With HSE06, we obtain for free-standing 2H-MoSe$_{2}$ monolayer with C replacing one Se atom and a neighbouring Se atom missing from the same plane (remark: not checked against measurements) a formation energy when neutral (from graphite and solid Se) of 6.35 eV. Calculations on substitutional defect Ti_S in an unsupported 1T-HfS$_{2}$ sheet one monolayer thick with HSE06 (remark: depends on the cell's size; the same atoms are lower as another defect; a lower bound, as the guest's own compounds aren't counted; not checked against measurements) yield a formation enthalpy of the neutral defect, ΔH$_{f}$(q = 0), Hf-rich, Ti chemical potential set by hcp Ti of 1.95 eV and a formation enthalpy of the neutral defect, ΔH$_{f}$(q = 0), S-rich, Ti chemical potential set by hcp Ti of 4.61 eV.